Calculated properties

Ti2STe3 (P3m1) (on the lattice of Mo2STe3) was studied in rev-vdW-DF2, where its mean NN distance equals 2.639 angstrom and its average distance from the Ti site to its 6 nearest neighbors equals 2.673 angstrom.
Fe4Co3Pt (P4/mmm) (+2% biaxial strain in the (100) plane, other dimensions held) was studied in PBE, where its mean NN distance equals 2.502 angstrom, its min. Pt–1NN distance equals 2.633 angstrom and its maximum first-shell Pt–neighbour separation r_max equals 2.968 angstrom.
TaNbV2N4 (Pmm2) (+3% biaxial strain in the (001) plane, other dimensions held) was studied in PBEsol, where its mean NN distance equals 2.160 angstrom, its min. N–1NN distance equals 2.146 angstrom and its maximum first-shell N–neighbour separation r_max equals 2.208 angstrom.
rhombohedral double perovskite Ba2BiTaO6 (+3% biaxial strain in the (10-10) plane, other dimensions held) was studied in PBEsol, where its mean NN distance equals 2.207 angstrom, its min. Ta–1NN distance equals 2.013 angstrom and its maximum first-shell Ta–neighbour separation r_max equals 2.023 angstrom.
tetragonal ZnO (zinc(II) oxide) (P4_2/mnm, tetragonal) (-2.25% uniaxial strain along [100], other dimensions held) was studied in PBEsol, where its mean NN distance equals 1.928 angstrom, its min. Zn–1NN distance equals 1.928 angstrom and its maximum first-shell Zn–neighbour separation r_max equals 2.002 angstrom.
hexagonal Rb4PBr (P-6m2, hexagonal) (on the lattice of Rb4PCl) was studied in PBEsol, where its mean NN distance equals 3.325 angstrom and its average distance from the Br site to its 3 nearest neighbors equals 3.281 angstrom.
Within PBEsol, Ni5Al3 (Cmmm) (on the lattice of Ni5Ga3) is found to have a mean NN distance of 2.440 angstrom and an average distance from the Al site to its 12 nearest neighbors of 2.547 angstrom.
monoclinic RuVO4 (P2_1/c, monoclinic) (on the lattice of RuNbO4) was studied in PBEsol, where its mean NN distance equals 2.002 angstrom and its average distance from the V site to its 6 nearest neighbors equals 2.000 angstrom.
hexagonal Ge3Si3N8 (P-6, hexagonal) (+3.6% biaxial strain in the (0001) plane, other dimensions held) was studied in PBE, where its mean NN distance equals 1.814 angstrom, its min. N–1NN distance equals 1.789 angstrom and its maximum first-shell N–neighbour separation r_max equals 1.930 angstrom.
Within r2SCAN, TaVN2 (P-6) (+1.5% uniaxial strain along [1-100], other dimensions held) is found to have a mean NN distance of 2.044 angstrom, a min. Ta–1NN distance of 2.017 angstrom and a maximum first-shell Ta–neighbour separation r_max of 2.131 angstrom.
Within PBEsol, orthorhombic Cr3Nb2WN6 (Cmmm, orthorhombic) (on the lattice of Ti3Nb2WN6) is found to have a mean NN distance of 2.135 angstrom and an average distance from the Cr site to its 6 nearest neighbors of 2.142 angstrom.
orthorhombic Mn3Ni2AgP3 (Amm2, orthorhombic) (+1.6% biaxial strain in the (001) plane, other dimensions held) was studied in PBEsol, where its mean NN distance equals 2.275 angstrom, its min. Ag–1NN distance equals 2.417 angstrom and its maximum first-shell Ag–neighbour separation r_max equals 2.832 angstrom.
Within PBEsol, ε-triiron nitride (+2% biaxial strain in the (11-20) plane, other dimensions held) is found to have a mean NN distance of 1.891 angstrom, a min. Fe–1NN distance of 1.887 angstrom and a maximum first-shell Fe–neighbour separation r_max of 1.901 angstrom.
Within PBE, trigonal HgSiNAs (P3m1, trigonal) (on the lattice of HgSiNP) is found to have a mean NN distance of 1.997 angstrom and an average distance from the As site to its 4 nearest neighbors of 2.407 angstrom.
Within PBE+D3(BJ), trigonal Sn3S5Se (P3m1, trigonal) (+1.5% biaxial strain in the (0001) plane, other dimensions held) is found to have a mean NN distance of 2.619 angstrom, a min. Sn–1NN distance of 2.606 angstrom and a maximum first-shell Sn–neighbour separation r_max of 2.703 angstrom.
monoclinic CrVCN (Pm, monoclinic) (on the lattice of CrHfCN) was studied in PBEsol (remark: doubtful), where its mean NN distance equals 2.010 angstrom and its average distance from the V site to its 6 nearest neighbors equals 2.166 angstrom.
rhombohedral In3AlO6 (R3, rhombohedral) (+1.6% biaxial strain in the (0001) plane, other dimensions held) was studied in PBEsol, where its mean NN distance equals 2.021 angstrom, its min. In–1NN distance equals 2.133 angstrom and its maximum first-shell In–neighbour separation r_max equals 2.303 angstrom.
Within PBEsol, monoclinic Au3InSb (P2/m, monoclinic) (+3% uniaxial strain along [001], other dimensions held) is found to have a mean NN distance of 2.793 angstrom, a min. In–1NN distance of 2.750 angstrom and a maximum first-shell In–neighbour separation r_max of 3.597 angstrom.
A freestanding sheet of SnSb2S2Te2 (-0.5% biaxial strain in its plane) was studied in PBEsol, where its mean NN distance equals 2.854 angstrom, its thickness t measured between outermost atomic centres equals 10.12 angstrom, its min. Te–1NN distance equals 2.901 angstrom and its maximum first-shell Te–neighbour separation r_max equals 2.948 angstrom.
Within PBE, rhombohedral GeSb2P2I2 (R3m, rhombohedral) (on the lattice of SnSb2P2I2) is found to have a mean NN distance of 2.855 angstrom and an average distance from the Ge site to its 3 nearest neighbors of 2.506 angstrom.
Within PBEsol, Mg2Cd3Te5 (Imm2) (on the lattice of Mg2Zn3Te5) is found to have a mean NN distance of 2.677 angstrom and an average distance from the Cd site to its 4 nearest neighbors of 2.704 angstrom.
YInN2 (R-3m) (on the lattice of ScInN2) was studied in PBE, where its mean NN distance equals 2.302 angstrom and its average distance from the Y site to its 6 nearest neighbors equals 2.314 angstrom.
orthorhombic CrNbO4 (chromium niobate) (Cmcm, orthorhombic) (on the lattice of CrVO4) was studied in r2SCAN, where its mean NN distance equals 1.853 angstrom and its average distance from the Nb site to its 4 nearest neighbors equals 1.848 angstrom.
Within rev-vdW-DF2, a freestanding sheet of GeSb2S4 (+2.4% uniaxial strain in its plane, at right angles to a shortest lattice vector, other dimensions held) is found to have a mean NN distance of 2.657 angstrom, a thickness t measured between outermost atomic centres of 9.924 angstrom, a min. S–1NN distance of 2.510 angstrom and a maximum first-shell S–neighbour separation r_max of 2.900 angstrom.
Within PBE, rhombohedral LiAgNb2O6 (R3, rhombohedral) (+3.6% biaxial strain in the (0001) plane, other dimensions held) is found to have a mean NN distance of 1.987 angstrom, a min. O–1NN distance of 1.900 angstrom and a maximum first-shell O–neighbour separation r_max of 1.919 angstrom.
Within PBEsol, monoclinic HfTi3O8 (C2/m, monoclinic) (+2.25% shear strain between [100] and [010]) is found to have a mean NN distance of 1.955 angstrom, a min. Ti–1NN distance of 1.930 angstrom and a maximum first-shell Ti–neighbour separation r_max of 2.013 angstrom.
cubic In4SbAs3 (P-43m, cubic) (+3.38% shear strain between [110] and [001]) was studied in PBEsol, where its mean NN distance equals 2.663 angstrom, its min. In–1NN distance equals 2.645 angstrom and its maximum first-shell In–neighbour separation r_max equals 2.787 angstrom.
Within PBEsol, AgAlSeS (I212121) (-3% biaxial strain in the (001) plane, other dimensions held) is found to have a mean NN distance of 2.316 angstrom, a min. Al–1NN distance of 2.239 angstrom and a maximum first-shell Al–neighbour separation r_max of 2.352 angstrom.
A freestanding sheet of SnSe (tin(II) selenide) (+2.25% biaxial strain in its plane) was studied in PBE, where its mean NN distance equals 2.716 angstrom, its thickness t measured between outermost atomic centres equals 2.742 angstrom, its min. Sn–1NN distance equals 2.716 angstrom and its maximum first-shell Sn–neighbour separation r_max equals 3.386 angstrom.
Within PBE, tetragonal Ba2ZrHfO6 (P4/mmm, tetragonal) (on the lattice of Ba2ZrTiO6) is found to have a mean NN distance of 2.232 angstrom and an average distance from the Hf site to its 6 nearest neighbors of 2.061 angstrom.
Within PBE, rhombohedral GaAlP2 (R3m, rhombohedral) (on the lattice of InAlP2) is found to have a mean NN distance of 2.478 angstrom and an average distance from the Ga site to its 4 nearest neighbors of 2.487 angstrom.
Ag2NiSn (Fm-3m) (on the lattice of Cu2NiSn) was studied in PBEsol, where its mean NN distance equals 2.586 angstrom and its average distance from the Ag site to its 8 nearest neighbors equals 2.586 angstrom.